First-principles data

rhombohedral Tl3Np3GeS8 (R-3m, no. 166); r2SCAN+rVV10; effective valence band density of states (300 K): 1.4e+20 cm⁻³; energy offset ΔE to the next same-spin valence band: 0.00 eV; magnitude of the VBM offset between spin channels: 0.53 eV
Sr3Fe3NbSi2O14 (P321); r2SCAN+U; effective valence band density of states (300 K): 1.2e+20 cm⁻³; energy offset ΔE to the next same-spin valence band: 0.06 eV; magnitude of the VBM offset between spin channels: 0.27 eV
triclinic Li6Co2OF11 (P1, no. 1); r2SCAN+U; effective valence band density of states (300 K): 1.1e+21 cm⁻³; energy offset ΔE to the next same-spin valence band: 0.16 eV; magnitude of the VBM offset between spin channels: 0.12 eV
tetragonal LaCeS2F2 (P4mm, no. 99); r2SCAN; effective valence band density of states (300 K): 2.7e+20 cm⁻³; energy offset ΔE to the next same-spin valence band: 1.42 eV; magnitude of the VBM offset between spin channels: 1.46 eV
rhombohedral NiTcF6 (R-3, no. 148); r2SCAN+U; effective valence band density of states (300 K): 8.1e+20 cm⁻³; energy offset ΔE to the next same-spin valence band: 0.04 eV; magnitude of the VBM offset between spin channels: 1.71 eV
SnV2(P2O7)2 (P1); r2SCAN+U; effective valence band density of states (300 K): 2.1e+20 cm⁻³; energy offset ΔE to the next same-spin valence band: 0.11 eV; magnitude of the VBM offset between spin channels: 1.45 eV
monoclinic Li2SrNpCl8 (P2/m, no. 10); r2SCAN+rVV10; effective valence band density of states (300 K): 4.6e+20 cm⁻³; energy offset ΔE to the next same-spin valence band: 0.00 eV; magnitude of the VBM offset between spin channels: 0.58 eV
tetragonal vanadium antimonate (VSbO4) (I41md, no. 109); r2SCAN; effective valence band density of states (300 K): 1.6e+20 cm⁻³; energy offset ΔE to the next same-spin valence band: 0.00 eV; magnitude of the VBM offset between spin channels: 2.30 eV
monoclinic Rb2NaVI6 (C2/m, no. 12); r2SCAN+U+rVV10; effective valence band density of states (300 K): 6.1e+19 cm⁻³; energy offset ΔE to the next same-spin valence band: 0.00 eV; magnitude of the VBM offset between spin channels: 0.04 eV
trigonal PaNpVO6 (P-31c, no. 163); r2SCAN; effective valence band density of states (300 K): 1.5e+20 cm⁻³; energy offset ΔE to the next same-spin valence band: 0.00 eV; magnitude of the VBM offset between spin channels: 2.03 eV
Mn3Cr3V2O16 (P1); r2SCAN+U; effective valence band density of states (300 K): 6.4e+20 cm⁻³; energy offset ΔE to the next same-spin valence band: 0.04 eV; magnitude of the VBM offset between spin channels: 1.28 eV
monoclinic V5O12 (C2, no. 5); r2SCAN+U; effective valence band density of states (300 K): 5.8e+20 cm⁻³; energy offset ΔE to the next same-spin valence band: 1.39 eV; magnitude of the VBM offset between spin channels: 1.39 eV
EuZnAsH (P3m1); r2SCAN; effective valence band density of states (300 K): 9.5e+18 cm⁻³; energy offset ΔE to the next same-spin valence band: 0.24 eV; magnitude of the VBM offset between spin channels: 1.50 eV
Cs2NaGdCl6 (Fm-3m); r2SCAN+rVV10; effective valence band density of states (300 K): 6.5e+20 cm⁻³; energy offset ΔE to the next same-spin valence band: 0.00 eV; magnitude of the VBM offset between spin channels: 0.00 eV
rhombohedral Eu2SBr2 (R-3m, no. 166); r2SCAN+rVV10; effective valence band density of states (300 K): 4.6e+20 cm⁻³; energy offset ΔE to the next same-spin valence band: 0.00 eV
Cs3NaU3S8 (R-3m); r2SCAN+rVV10; effective valence band density of states (300 K): 6.1e+20 cm⁻³; energy offset ΔE to the next same-spin valence band: 0.00 eV; magnitude of the VBM offset between spin channels: 1.48 eV
monoclinic Na3Rh2VSe6 (C2/m, no. 12); r2SCAN; effective valence band density of states (300 K): 7.5e+19 cm⁻³; energy offset ΔE to the next same-spin valence band: 0.13 eV; magnitude of the VBM offset between spin channels: 0.17 eV
CdIn2UCl8 (P2/m); r2SCAN+U; effective valence band density of states (300 K): 2.9e+19 cm⁻³; energy offset ΔE to the next same-spin valence band: 0.54 eV; magnitude of the VBM offset between spin channels: 0.15 eV
trigonal BaVMo2O8 (P-3m1, no. 164); r2SCAN+U; effective valence band density of states (300 K): 1.7e+20 cm⁻³; energy offset ΔE to the next same-spin valence band: 0.13 eV
rhombohedral Cs2UBr6Cl (R-3, no. 148); r2SCAN+U; effective valence band density of states (300 K): 6.3e+20 cm⁻³; energy offset ΔE to the next same-spin valence band: 0.00 eV; magnitude of the VBM offset between spin channels: 0.08 eV
monoclinic Rb3AcU2Te6 (C2/m, no. 12); r2SCAN+rVV10; effective valence band density of states (300 K): 8.3e+20 cm⁻³; energy offset ΔE to the next same-spin valence band: 0.00 eV; magnitude of the VBM offset between spin channels: 1.51 eV
CoP4O11 (P21/c); r2SCAN+U; effective valence band density of states (300 K): 6.7e+20 cm⁻³; energy offset ΔE to the next same-spin valence band: 0.00 eV; magnitude of the VBM offset between spin channels: 0.98 eV
triclinic C40H28N2NiO6 (P-1, no. 2); r2SCAN+rVV10; effective valence band density of states (300 K): 1.2e+20 cm⁻³; energy offset ΔE to the next same-spin valence band: 0.28 eV; magnitude of the VBM offset between spin channels: 0.15 eV
triclinic TlSn2MoF8 (P-1, no. 2); r2SCAN+U; effective valence band density of states (300 K): 3.4e+19 cm⁻³; energy offset ΔE to the next same-spin valence band: 0.30 eV; magnitude of the VBM offset between spin channels: 0.39 eV
orthorhombic CeAmZr2O7 (Imma, no. 74); r2SCAN+U; effective valence band density of states (300 K): 7.9e+20 cm⁻³; energy offset ΔE to the next same-spin valence band: 0.01 eV; magnitude of the VBM offset between spin channels: 2.68 eV
orthorhombic RbHgPuSe3 (Cmcm, no. 63); r2SCAN+rVV10; effective valence band density of states (300 K): 1.8e+19 cm⁻³; energy offset ΔE to the next same-spin valence band: 0.08 eV; magnitude of the VBM offset between spin channels: 1.16 eV
triclinic MgV3(SO4)6 (P1, no. 1); r2SCAN+U; effective valence band density of states (300 K): 8.1e+20 cm⁻³; energy offset ΔE to the next same-spin valence band: 0.01 eV; magnitude of the VBM offset between spin channels: 1.38 eV
triclinic MnBr2F8 (P-1, no. 2); r2SCAN+rVV10; effective valence band density of states (300 K): 5.9e+20 cm⁻³; energy offset ΔE to the next same-spin valence band: 0.08 eV; magnitude of the VBM offset between spin channels: 0.87 eV
CuSb6O8(SO4)2 (P-1); r2SCAN+rVV10; effective valence band density of states (300 K): 2e+20 cm⁻³; energy offset ΔE to the next same-spin valence band: 0.13 eV
ulexite (NaCaB5O6(OH)6·5H2O); r2SCAN+rVV10; effective valence band density of states (300 K): 1.1e+21 cm⁻³; E(VB) − E(VB−1): 0.02 eV
triclinic molybdenum pentachloride (MoCl5) (P-1, no. 2); r2SCAN+U+rVV10; effective valence band density of states (300 K): 1.5e+20 cm⁻³; energy offset ΔE to the next same-spin valence band: 0.22 eV; magnitude of the VBM offset between spin channels: 0.83 eV
tetragonal FeGe2O4 (P4122, no. 91); r2SCAN+U; effective valence band density of states (300 K): 6.1e+19 cm⁻³; energy offset ΔE to the next same-spin valence band: 0.00 eV; magnitude of the VBM offset between spin channels: 0.11 eV